Computed values

With r²SCAN, we obtain for HfTiRuIr (F4̄3m) an optical absorption per unit volume of a small spherical particle in water between 400 and 700 nm of 9.3 μm²/μm³ and an optical absorption per unit volume of a small spherical particle in water between 700 and 1350 nm of 6.8 μm²/μm³.